Calculated properties

NaNO (C2/m) by HSE06 -> calculated least direct gap 3.77 eV
Au3NbTe4 (Fmm2) by HSE06 -> calculated least direct gap 1.33 eV